We ran B2GP-PLYP-D3(BJ)//ωB97X-D3(BJ) on the gas-phase dissociative ionization e⁻ + W(C6H6)(CO)3 → W(C6H6)(CO)2⁺ + CO + 2 e⁻ (remark: not checked against measurements) and found that its thermochemical threshold energy at 0 K is 9.72 eV.
When the band of the O-H stretch of OH bonded to Si (2 modes per cell) at the reacting site before the step O-H* + SiMe3(NMe2) → O-SiMe2(NMe2)* + CH4 on a-SiO2 surface at a coverage of 4.1 OH/nm² (A_cell = 1.5 nm²) is calculated with r²SCAN+rVV10 (remark: not checked against measurements; one small patch, and a learned potential made the glass), the infrared intensity (per cell, field normal to the surface) is 65 km/mol.